compound, symmetry, theory, number of interstitial electrons per formula unit
Y5Cu2Ag, I4/mcm, r²SCAN, 0.12
Ba7SeS5, Cmcm, r2SCAN+rVV10, 0.21
Y5Si2Sb, I4/mcm, r²SCAN, 0.26
Zn6Mg6Sc, Immm, r²SCAN, 0.55